First-principles data

Within HSE06, a neutral Hf vacancy in HfZrO4 [I41md] (24-atom cell) is found to have a calculated widest band gap in the vicinity of the Fermi level of 2.445 eV, a calculated electronic gap between occupied and empty levels of 2.301 eV, a net spin magnetisation per cell of 4 Bohr magnetons and a max. atomic spin moment m_s of 0.839 Bohr magnetons. The (100) surface of AlAs2B2P [Imm2, #44] (slab thickness = 7.0 Å) was studied in HLE17, where its electron affinity (EA) equals 5.48 eV. Within EAM (force field), the (110) surface of Co3Ti4W [P4/mmm, #123] (slab thickness = 8.5 Å) is found to have a surface energy of 1.77 J m-2. TaV3Pt4 [Fmm2] was studied in r²SCAN, where its mass density equals 15.82 g/cc, its average nearest-neighbor distance equals 2.662 Å, its a-axis lattice constant equals 5.413 Å, its b-axis lattice constant equals 8.918 Å, its c-axis lattice parameter equals 9.691 Å and its average bond length from V to its 12 closest atoms equals 2.739 Å. A 2D sheet of MoSeTe3W [Pmn21, #31] (2-layer stack) was studied in rVV10 (remark: doubtful), where its ionization potential equals 5.14 eV. Within MACE-MPA-0 (machine-learned potential), a Si_Al center (site 2 of 2) in Al4BaO7 [C2/c, #15] (1 of 8 replaced) is found to have a substitution energy E_sub of 1.37 eV. Ca2Mg5Y [I4/mmm, #139] was studied in PET-OMAD-S (machine-learned potential) (remark: without LO-TO splitting), where its highest Γ-point phonon frequency equals 219 cm-1. The (100) surface of As2BaCuMg [I-4m2, #119] (slab thickness = 4.2 Å) was studied in PBEsol, where its surface energy equals 0.70 J m-2. Within r²SCAN, Au11BaZn [C2/m, #12] is found to have a heat of formation of -0.26 eV per atom. CsRbNiCl5 [Imm2] was studied in PET-OMat-S (machine-learned potential), where its isotropic aggregate V_S equals 1.257 km/s and its elastic Debye temperature θ_D equals 130.5 K. Within PET-MAD-S 1.6 (machine-learned potential), La5PSb4 [I4/mmm, #139] is found to have a single-crystal elastic constant C44 of 24.33 GPa, a Poisson's ratio (Hill) of 0.220, an aggregate compressional wave velocity V_P of 3.961 km/s, an isotropic aggregate V_S of 2.374 km/s and an elastic Debye temperature θ_D of 242.3 K. Within HSE06, a Hf_V center (site 2 of 2) in MoSi8V2W [P2/m, #10] (1 of 4 replaced) is found to have a N(E) within ~0.4 eV of E_F of 0.239 states/eV per atom. Within r2SCAN+rVV10+SOC, the (010) surface of AlZnZr2 [Amm2, #38] (slab thickness = 6.7 Å) is found to have a vacuum work function of 3.44 eV. A neutral Si vacancy in Ta2SiGe [Pmm2] (32-atom cell) was studied in PBEsol, where its N(E) within ~0.4 eV of E_F equals 0.479 states/eV per atom. Within HSE06, Lu2NbO8Ta [C2, #5] is found to have a mass density of 8.713 g/cc, an average nearest-neighbor distance of 1.947 Å, an a-axis lattice constant of 6.949 Å, a b-axis lattice constant of 10.87 Å, a c-axis lattice parameter of 5.034 Å and a β angle of the conventional unit cell of 131.1 °. A Sn_As center (site 2 of 2) in As4Ni4Ti3 [I-42m, #121] (1 of 12 replaced) was studied in r²SCAN, where its calculated widest band gap in the vicinity of the Fermi level equals 0.539 eV and its calculated electronic gap between occupied and empty levels equals 0.049 eV. The (100) surface of AlV5 [Cmmm, #65] (slab thickness = 6.4 Å) was studied in HSE12s, where its calculated bandgap energy equals 0.00 eV. The (100) surface of CaGe6Ru4 [I-42m, #121] (slab thickness = 9.7 Å) was studied in MACE-MPA-0 (machine-learned potential), where its surface energy equals 1.56 J m-2. AlAs8Ga4In3 [Amm2, #38] was studied in TASK, where its calculated widest band gap in the vicinity of the Fermi level equals 1.227 eV and its calculated electronic gap between occupied and empty levels equals 1.227 eV. GePt10Si4 [C2/m, #12] was studied in r²SCAN, where its a-axis lattice constant equals 20.66 Å, its b-axis lattice constant equals 5.591 Å, its c-axis lattice parameter equals 4.104 Å and its β angle of the conventional unit cell equals 97.12 °. The (001) surface of Au3La2Pd2 [C2/m, #12] (slab thickness = 20.1 Å) was studied in LDA (remark: doubtful: it includes the strain energy of another functional's geometry), where its surface energy equals 1.40 J m-2. A neutral V_Bi center (site 1 of 2) in BaBi4Cl2O6 [I4/mmm, #139] (vs. pure elements, 26 atoms/cell) was studied in HSE06+D3(BJ) (remark: doubtful: it includes the strain energy of another functional's geometry), where its formation energy equals 6.81 eV. The (101) surface of Rb4SSe [P4/mmm, #123] (slab thickness = 4.5 Å) was studied in r2SCAN+D3(BJ), where its electron affinity (EA) equals 0.87 eV. The (010) surface of Ag3InSn2 [Cmcm] (4.3 Å film) was studied in PBEsol, where its N(E) within ~0.2 eV of E_F equals 0.486 states/eV per atom. A neutral Sn_i center in AgMnSe4Sn [Imma, #74] (vs. pure elements, 28 atoms/cell) was studied in PBEsol, where its formation energy equals 0.28 eV. The (100) surface of USiS [P4/nmm] (7.4 Å film) was studied in PBEsol, where its average nearest-neighbor distance equals 2.575 Å, its distance between the top and bottom atomic planes of the slab equals 5.869 Å and its closest atom–atom distance equals 2.462 Å. Within r²SCAN, a neutral Al_Rh center in Al3Cu2Rh [P-3m1, #164] (vs. pure elements, 36 atoms/cell) (remark: doubtful) is found to have a formation energy of 3.10 eV. A Hf_Y center in ScTe2Y2 [P4/mbm, #127] (1 of 12 replaced) was studied in r²SCAN, where its a-axis lattice constant equals 8.089 Å, its c-axis lattice parameter equals 4.007 Å, its average bond length at the dopant site (6 nearest neighbors) equals 3.045 Å and its ΔV/V (per-atom volumes) equals -1.378 %. Within MACE-MPA-0 (machine-learned potential), Co4Fe4Mn2PdPt [C2/m, #12] is found to have a G_Hill of 45.97 GPa, a Young's modulus (Voigt–Reuss–Hill average) of 126.9 GPa, a highest phonon frequency at q = 0 for the cell used in the calculation of 279.6 cm-1, a Poisson's ratio (Hill) of 0.380, an aggregate compressional wave velocity V_P of 5.009 km/s and an isotropic aggregate V_S of 2.205 km/s. Within AM05, CN2Ta2W [P3m1, #156] is found to have a N(E) within ~0.4 eV of E_F of 0.138 states/eV per atom. The (100) surface of SrAg2Te2 [I4/mmm] (8.4 Å film) was studied in HISS, where its calculated bandgap energy equals 1.23 eV. Within PBEsol, an Ir_Sr center in O4SnSr2 [P42/ncm, #138] (1 of 8 replaced) is found to have a net spin magnetisation per cell of 1 Bohr magnetons and a max. atomic spin moment m_s of 0.417 Bohr magnetons.